First-principles data

Q: What does DFT-r2SCAN give for orthorhombic TiV₂B₂C (#65)?
A: The volumetric mass density is 5.33 g/cm3, the decomposition energy ΔE_d (compound minus competing phases) is 43 meV/atom, the cohesion energy is 6.57 eV per atom and the total density of states (TDOS) at E_F is 0.29 per eV per atom.

Q: What does r2SCAN+rVV10 give for trigonal Be₂Cl₃F (#162)?
A: The volumetric mass density is 2.07 g/cm3 and the cohesion energy is 4.24 eV per atom.

Task: estimate the DFT-PBE result for tetragonal Mn₃IrN (#115).
Answer: volumetric mass density 10.73 g/cm3, decomposition energy ΔE_d (compound minus competing phases) 9 meV/atom, cohesion energy 5.15 eV per atom and total density of states (TDOS) at E_F 0.53 per eV per atom

Q: What does r2SCAN+D4 give for monoclinic YCuTeS (#14)?
A: The volumetric mass density is 6.05 g/cm3 and the decomposition energy ΔE_d (compound minus competing phases) is 24 meV/atom.

Task: estimate the r2SCAN+U result for trigonal NiMnFeF₆ (#149).
Answer: volumetric mass density 4.43 g/cm3 and decomposition energy ΔE_d (compound minus competing phases) 54 meV/atom

Q: What does DFT-r2SCAN give for LaLuMgHfO6 (P21)?
A: The volumetric mass density is 8.16 g/cm3 and the cohesion energy is 6.95 eV per atom.

Q: What does DFT-PBE give for rhombohedral CaZr(BO₃)₂ (#148)?
A: The volumetric mass density is 3.55 g/cm3, the decomposition energy ΔE_d (compound minus competing phases) is 3 meV/atom and the cohesion energy is 6.86 eV per atom.

Q: What does r2SCAN+rVV10 give for triclinic HgPt₂I₆ (#1)?
A: The volumetric mass density is 7.40 g/cm3 and the cohesion energy is 2.59 eV per atom.